| Compound | Symmetry | Case | Theory | Result |
|---|---|---|---|---|
| Al2GaN3 | No. 9 | aluminum monovacancy (VAl), site 4a at 0 0.25 0.5 | r²SCAN with HSE06 band edges | no. of unpaired e⁻ (charge -2) 1; no. of unpaired e⁻ (charge -3) 0.00 |
| HfZr3O8 | P1 | Nb on Zr's site, site 1a at 0.53 1.0 0.5 | DD-RSH-CAM | trap level E_t − E_v (1+/0) 4.16 eV; donor ionization energy (1+/0) 2.39 eV; acceptor ionization energy (0/1-) 4.71 eV; trap depth E_c − E_t (0/1-) 1.84 eV |